Computed values

[DFT (LDA)] rhombohedral V7Co6 (R-3m, rhombohedral), (10-11) surface, 8.0 Å thick: average DOS within approximately ±0.2 eV of the Fermi level = 1.515 states/eV per atom
[DFT (r2SCAN)] tetragonal Ti5Cu3 (P4/mmm, tetragonal), substitutional magnesium impurity at the titanium site (site 2 of 3), 1 out of 20: average DOS within approximately ±0.4 eV of the Fermi level = 0.944 states/eV per atom
[DFT (r2SCAN)] NbCoSi (P4/nmm), (001) surface, 6.2 Å film: average DOS within approximately ±0.2 eV of the Fermi level = 0.605 states/eV per atom
[GAM] orthorhombic Fe5Ag3PtNi (Pmm2, orthorhombic): magnetic moment per atom = 1.6 μB/atom
[PET-OMat-S (machine-learned potential)] orthorhombic MgZnC2N4 (I212121, orthorhombic): cell volume per atom = 14 Å3/atom
[r²SCAN+D3(BJ)] tetragonal CaCu4Zn4 (I4/m, tetragonal), (101) surface, 11.4 Å thick: average DOS within approximately ±0.2 eV of the Fermi level = 0.404 states/eV per atom
[mTASK] tetragonal CaAl2Se4 (I422, tetragonal), (100) surface, 3.7 Å thick: CBM depth below vacuum = 1.3 eV
[DFT (PBEsol)] trigonal Ti3CAsN (P-3m1, trigonal): average DOS within approximately ±0.4 eV of the Fermi level = 0.397 states/eV per atom